DFT results

ZrTiPt2Cu2In2 (P-4m2) / r²SCAN / volume: 16.5 Å³ per atom
C₂H₃HgClN (No. 11) / r2SCAN+D3(BJ) / lowest optical phonon at the zone centre (negative if imaginary): 33.37 cm⁻¹
AgLaCoAl2 (P4/mmm), on the lattice of MgLaCoAl2 / r²SCAN / density of states within about 0.2 eV of the Fermi level: 0.438 states/eV per atom / spin polarisation near the Fermi level: -3.45 % / largest spin moment on one atom: 0.839 μB
AlGaLi₂O₄ (No. 82) / GGA-PBEsol / formation energy: -2.43 eV per atom